We ran PBEsol on Ru2GeSi (Fm-3m, no. 225) (remark: without LO-TO splitting) and found that its top optical phonon is 276 cm⁻¹.
We ran r2SCAN on Hg2Zn3S2Te3 (Imm2, no. 44) (-1% axial strain in the [100] direction) (remark: without LO-TO splitting) and found that its top optical phonon is 273 cm⁻¹.
When BaTa2As2O11 (R-3m, no. 166) (biaxially strained by -2.4% in the (11-20) plane) is calculated with PBEsol (remark: without LO-TO splitting), the top optical phonon is 1065 cm⁻¹.
When VPd2Al (Fm-3m, no. 225) is calculated with HSE06 (remark: not the ground state; without LO-TO splitting), the top optical phonon is 253 cm⁻¹.
When In2AsN (P4/mmm, no. 123) is calculated with HSE06 (remark: without LO-TO splitting), the top optical phonon is 255 cm⁻¹.
We ran HISS on Co2N (Pnnm) (+1.8% shear strain between [010] and [100]) (remark: doubtful: it relaxed to a cell whose proportions differ from the given one's by over 8%; without LO-TO splitting) and found that its top optical phonon is 649 cm⁻¹.
When NaLi2Nb3O6 (Cm, no. 8) is calculated with PET-OMAD-S (machine-learned potential) (remark: without LO-TO splitting), the top optical phonon is 618 cm⁻¹.
When Ti2RuZn (P4/mmm) (+1% uniaxial strain along [001]) is calculated with HSE06 (remark: without LO-TO splitting), the top optical phonon is 313 cm⁻¹.
We ran GFN1-xTB (tight binding) on RePt8 (I4/mmm) (remark: without LO-TO splitting) and found that its top optical phonon is 131 cm⁻¹.
When AgCu (Pm-3m, no. 221) (in the PdCu lattice) is calculated with EAM (force field) (remark: without LO-TO splitting), the top optical phonon is 220 cm⁻¹.
We ran PET-OMat-S (machine-learned potential) on LaZnSi (P63/mmc) (remark: without LO-TO splitting) and found that its top optical phonon is 316 cm⁻¹.
We ran SevenNet-0 (machine-learned potential) on Ga3AlP2Sb2 (Cmm2, no. 35) (+4.5% axial strain in the [001] direction) (remark: without LO-TO splitting) and found that its top optical phonon is 364 cm⁻¹.
When LaTiZnGe2 (I-4m2) is calculated with PET-OMat-S (machine-learned potential) (remark: without LO-TO splitting), the top optical phonon is 266 cm⁻¹.
We ran r2SCAN on InAl3N3As (Pm) (remark: without LO-TO splitting) and found that its top optical phonon is 724 cm⁻¹.
We ran r2SCAN on WAlO4 (C2/m, no. 12) (remark: without LO-TO splitting) and found that its top optical phonon is 895 cm⁻¹.
When Al2PAs (P3m1, no. 156) (at p = 1 GPa) is calculated with r2SCAN (remark: without LO-TO splitting), the top optical phonon is 425 cm⁻¹.
When BeHg4S5 (I-4, no. 82) is calculated with r2SCAN (remark: without LO-TO splitting), the top optical phonon is 482 cm⁻¹.
When Ag2Rh5 (I4/mmm) (+3% uniaxial strain along [001], other dimensions held) is calculated with PET-OMat-S (machine-learned potential) (remark: without LO-TO splitting), the top optical phonon is 208 cm⁻¹.
When Cs2MoOF5 (I4mm) is calculated with HSE06 (remark: without LO-TO splitting), the top optical phonon is 990 cm⁻¹.
We ran r2SCAN on In2GaAlAs3P (Cm, no. 8) (+2% equibiaxial strain in (001), other strain components zero) (remark: without LO-TO splitting) and found that its top optical phonon is 336 cm⁻¹.
When VMo2 (I4/mmm, no. 139) is calculated with r2SCAN (remark: without LO-TO splitting), the top optical phonon is 304 cm⁻¹.
We ran PBEsol on PTe (I4/mmm, no. 139) (remark: without LO-TO splitting) and found that its top optical phonon is 362 cm⁻¹.
We ran r2SCAN on Cd3Zn2Se3STe (Cm, no. 8) (uniaxial strain ∥ [010]: +2%, transverse dimensions constant) (remark: without LO-TO splitting) and found that its top optical phonon is 292 cm⁻¹.
We ran r²SCAN+D3(BJ) on CaAl2SnO6 (R3, no. 146) (remark: without LO-TO splitting) and found that its top optical phonon is 754 cm⁻¹.